Calculations on ThCaBr₆ (Pmma, No. 51) with r2SCAN+D3(BJ) (remark: doubtful: a label or description may not fit the structure that was computed) yield an average layer-to-layer distance of 12.24 Å.
Calculations on TeSe2 (C2/m) with r2SCAN+D3(BJ) yield an average layer-to-layer distance of 4.017 Å.
With HSE06+D3, we obtain for GaIn₅TeSe₅ (Cm, No. 8) an average layer-to-layer distance of 8.657 Å.
Calculations on Hf2Zr2TiSe10 (Cm) with HSE06+D3 yield an average layer-to-layer distance of 6.293 Å.
Calculations on ordered Hf₀.₇₅Zr₀.₂₅Se₁.₅Te₀.₅ (Cm, No. 8) with r2SCAN+D3(BJ) yield an average layer-to-layer distance of 6.409 Å.
Calculations on a freestanding sheet of CuTlS (P4/nmm, No. 129) (layer count 2) with r2SCAN+rVV10 (remark: doubtful) yield an average layer-to-layer distance of 8.353 Å.
With r2SCAN+D3(BJ), we obtain for Hf4S7Se (Cm) an average layer-to-layer distance of 5.936 Å.
With r2SCAN+D3(BJ), we obtain for Ti2Pt3S5Se5 (Cm) an average layer-to-layer distance of 5.717 Å.
Calculations on TlAuBr₄ (C2/m, No. 12) with r2SCAN+rVV10 yield an average layer-to-layer distance of 6.428 Å.
Calculations on NiNb2S4Se2 (C2/m) with r2SCAN+D3(BJ) yield an average layer-to-layer distance of 5.940 Å.
Calculations on copper(III) fluoride (CuF₃) (C2/m, No. 12) with HSE06+D3 yield an average layer-to-layer distance of 4.569 Å.
Calculations on ordered Hf₀.₇₅Ti₀.₂₅S₀.₅Se₁.₅ (C2, No. 5) with HSE06+D3 yield an average layer-to-layer distance of 6.238 Å.
Calculations on WNbTe₄ (Cm, No. 8) with r2SCAN+D3(BJ) yield an average layer-to-layer distance of 6.880 Å.
Calculations on ZnMoF6 (C2/m) with r2SCAN+rVV10 yield an average layer-to-layer distance of 4.055 Å.
Calculations on Hf2Zr3S7Se3 (Cm) with HSE06+D3 yield an average layer-to-layer distance of 6.130 Å.
With r2SCAN+D3(BJ), we obtain for HfSbSe₄ (C2/m, No. 12) an average layer-to-layer distance of 6.186 Å.